Calculated properties

Pd(SO₄)₂ (C2/m) by HSE -> calculated band gap 2.82 eV
Tm₂MoO₆ (C2/c) by HSE (remark: 4f levels left out) -> calculated band gap 3.28 eV
Al₂SnO₄ (Ama2) by HSE -> calculated band gap 4.68 eV
dicopper tin trisulfide (Cc) by HSE -> calculated band gap 0.58 eV
Ca₂Rh₂Cu (Immm) by r²SCAN -> calculated band gap 0.00 eV
Cs₄PCl (R-3m) by HSE -> calculated band gap 0.50 eV
CoNi₉Pt₂ (P4/mmm) by r²SCAN -> calculated band gap 0.00 eV
RhPd₂AgIn₄ (R-3m) by r²SCAN -> calculated band gap 0.00 eV